Simulation summary

Within DFT (r2SCAN), BaSrMg2SiGe [Imm2] is found to have a formation energy of -0.6 eV/atom.
Within AM05, Cd4S2SeTe [I-42m] (remark: doubtful: it includes the strain energy of another functional's geometry) is found to have a formation energy of -0.5 eV/atom.
Within DFT (r2SCAN), BaSrSc2Te6 [Cm] is found to have a formation energy of -1.4 eV/atom.
HgCd3SeTe3 [P3m1] was studied in DFT (PBEsol), where its formation energy equals -0.4 eV/atom.